With N12, we obtain for selenium incorporated on the iodine sublattice (SeI) (site 2 of 4) in MoI3 (space group #59) (site fraction 1/24) (remark: doubtful: the cell may not be fully relaxed) a largest atomic spin magnetic moment of 1.888 μ_B.

Calculations on Ba2VO4 (space group #14) with BEEF-vdW yield a largest atomic spin magnetic moment of 0.837 μ_B.

With DFT (r2SCAN), we obtain for tellurium incorporated on the bromine sublattice (TeBr) (site 1 of 2) in Cs4AuBr3 (space group #65) (site fraction 1/12) (remark: doubtful: two programs disagree under PBEsol) a largest atomic spin magnetic moment of 0.795 μ_B.

Calculations on a FeAs4(010) slab (space group #12) (thickness t = 11.2 Å) with DFT (r2SCAN) yield a largest atomic spin magnetic moment of 2.789 μ_B.

Calculations on a neutral lithium vacancy defect (VLi) (site 5 of 5) in Li8TeSe3O16 (space group #3) (28-atom supercell) with DFT-PBEsol (remark: doubtful: the cell, or its vacuum, may be too small for this result) yield a largest atomic spin magnetic moment of 0.401 μ_B.

Calculations on La2CoNiO6 (space group #148) with DFT (r2SCAN) yield a largest atomic spin magnetic moment of 1.470 μ_B and a density of states within about 0.2 eV of the Fermi energy of 0.657 states/eV per atom.

With hybrid DFT (HSE06), we obtain for Np4SO3 (space group #221) a largest atomic spin magnetic moment of 3.371 μ_B.

With HISS, we obtain for a freestanding sheet of CoSeBr (space group #59) (layer count 1) (remark: doubtful: the run may have ended in a false, metastable or unconverged electronic or spin state) a largest atomic spin magnetic moment of 0.684 μ_B.

Calculations on Na3NpO4 (space group #69) with PBEsol+SOC (remark: doubtful: the moment doesn't fit the electron count, so bands are partly filled on this k-mesh) yield a largest atomic spin magnetic moment of 1.774 μ_B and a maximum absolute local orbital moment of 1.363 μ_B.

Calculations on a WMo2Cr(110) slab (space group #216) (thickness t = 8.7 Å) with DFT-PBEsol yield a largest atomic spin magnetic moment of 0.356 μ_B.

Calculations on HfMnO4 (space group #13) with HLE16 (remark: not the ground state) yield a largest atomic spin magnetic moment of 3.444 μ_B.

With MS1, we obtain for a VOF(100) slab (space group #62) (thickness t = 10.5 Å) a largest atomic spin magnetic moment of 1.926 μ_B.

Calculations on a BaV2CoO8(10-10) slab (space group #147) (thickness t = 4.5 Å) with DFT-PBEsol yield a largest atomic spin magnetic moment of 0.723 μ_B.

With r2SCAN+rVV10, we obtain for manganese incorporated on the vanadium sublattice (Mn_{V}) (site 1 of 2) in V2NbMoTe8 (space group #25) (site fraction 1/4) a largest atomic spin magnetic moment of 3.547 μ_B.

With DFT-PBEsol, we obtain for CsAgRuCl6 (space group P312) a largest atomic spin magnetic moment of 1.200 μ_B.

With CAM-B3LYP, we obtain for sulfur incorporated on the chlorine sublattice (SCl) (site 2 of 2) in RbCl (space group #160) (25% S substitution) (remark: doubtful: differences from other cells or methods may come from unequal k-meshes, smearings or other settings) a largest atomic spin magnetic moment of 0.600 μ_B.

Calculations on a NaRuBi2O6(001) slab (space group #14) (thickness t = 12.0 Å) with hybrid DFT (HSE06) (remark: not the ground state) yield a largest atomic spin magnetic moment of 1.808 μ_B.

With DFT (r2SCAN), we obtain for the (110) surface of VRuIrGa (space group F-43m) (4.2 Å film) (remark: doubtful) a largest atomic spin magnetic moment of 0.116 μ_B.

With hybrid DFT (HSE06), we obtain for a Cs2RuCl6(110) slab (space group #225) (thickness t = 3.6 Å) a largest atomic spin magnetic moment of 1.558 μ_B.

With HSE06+D3(BJ), we obtain for a freestanding sheet of ErSCl (space group #59) (layer count 1) a largest atomic spin magnetic moment of 2.960 μ_B.

Calculations on cobalt incorporated on the nickel sublattice (CoNi) (site 2 of 3) in Ni8In2Bi (space group #123) (site fraction 1/32) with DFT-PBEsol (remark: doubtful) yield a largest atomic spin magnetic moment of 1.283 μ_B.

With hybrid DFT (HSE06), we obtain for fluorine incorporated on the oxygen sublattice (FO) in AlNbO4 (space group #216) (site fraction 1/16) (remark: doubtful: differences from other cells or methods may come from unequal k-meshes, smearings or other settings) a largest atomic spin magnetic moment of 0.754 μ_B.

Calculations on Ba4CrCuF12 (space group C2/m) with PBEsol+U yield a largest atomic spin magnetic moment of 2.820 μ_B.

Calculations on Sc2FeS4 (space group #141) with hybrid DFT (HSE06) yield a largest atomic spin magnetic moment of 3.499 μ_B.